| formula | space group | functional | diffusion Monte Carlo correction to the cohesive energy [eV/atom] |
|---|---|---|---|
| Na3PO4 | R3c | diffusion Monte Carlo on cohesion (with LDA's fixed nodes, against r2SCAN) | 0.02 |